Computed values

1. BaPdGe3 (space group Fmm2): HSE06 calculated band gap 0.0 eV
2. Ca₆S₅Se (space group C2/m), -3% [100] uniaxial strain, lateral dimensions fixed: r2SCAN ε(0) 10
3. GaBP2 (space group R3m): PBEsol on HSE06 bands + SOC (remark: doubtful) out-of-plane (c-axis) hole mobility at 300 K 286.5 cm²/(V s)
4. ordered Mg₀.₅Cd₀.₂₅Zn₀.₂₅S (space group I4̄2m): DD-r²SCANH calculated band gap 4.3 eV
5. CoFePt2 (space group I-4m2): TM (remark: not the ground state) density of states N(E) averaged over approximately E_F ± 0.2 eV 0.693 states/eV per atom, average Fermi velocity 3.314 10⁵ m/s, spin polarisation in the vicinity of the Fermi level -8.61 %, maximum local spin moment 2.935 Bohr magnetons
6. ordered In₀.₂₅Ga₀.₅Al₀.₂₅P (space group R3m): GFN1-xTB (tight binding) cell volume per atom 23 Å³ per atom
7. Al₃As₂Sb (space group P3m1): r2SCAN (remark: without LO-TO splitting) highest optical phonon frequency at Γ 374 1/cm
8. ZnN₆ (space group P2₁/c), uniaxial [010] strain of -0.75%: r²SCAN+D3(BJ) (remark: without LO-TO splitting) highest optical phonon frequency at Γ 2284 1/cm
9. Hf₃TaCN₃ (space group Pm3̄m): r²SCAN+SOC ΔE_f -1.5 eV atom⁻¹
10. V₃CrMo (space group Cmcm): PET-OMat-S (machine-learned potential) bulk modulus 202 GPa
11. MoRu₃Ge₂ (space group P4/mmm): PET-OMAD-S (machine-learned potential) cell volume per atom 14 Å³ per atom
12. In2Al2AsSb3 (space group R3m): MN12-SX calculated band gap 0.0 eV